DFT results

crystal	system	functional	remark	result
M-phase (P21/c) ZrO2 (-111) film with 6 layers of metal ions and vacuum on both sides	pristine surface	r2SCAN+rVV10	this method missed its lab check	cation interlayer relaxation Δd_1,2 vs. bulk (counted from the surface inward, top and bottom averaged) 0.5 %; cation interlayer relaxation Δd_2,3 vs. bulk (counted from the surface inward, top and bottom averaged) 0.2 %; cation interlayer relaxation Δd_3,4 vs. bulk (counted from the surface inward, top and bottom averaged) 0.2 %
vacuum-separated Hf0.5Zr0.5O2 (100) slab containing 2 cation planes and constructed from the non-centrosymmetric orthorhombic structure (space group Pca2_1)	in-plane cell relaxed, areas from the as-cut cell, no adsorbates, polar axis along [001], Hf and Zr on alternating planes, faces identified by the as-cut polarization	r2SCAN+rVV10	this method missed its lab check; the film left that phase as it relaxed, and what it became depends on the search	deviation of the cation interplanar spacing d_1,2 from its bulk value (planes indexed from the surface with positive polarization charge) -8.5 %
a free-standing (110) film of 7 cation layers cut from cubic (Fm-3m) HfO2	bare, held to its symmetry	r2SCAN+rVV10	this method missed its lab check; keeps its phase only while its symmetry is held	cation interlayer relaxation Δd_1,2 vs. bulk (counted from the surface inward, top and bottom averaged) -21.8 %; cation interlayer relaxation Δd_2,3 vs. bulk (counted from the surface inward, top and bottom averaged) 12.7 %; cation interlayer relaxation Δd_3,4 vs. bulk (counted from the surface inward, top and bottom averaged) -3.0 %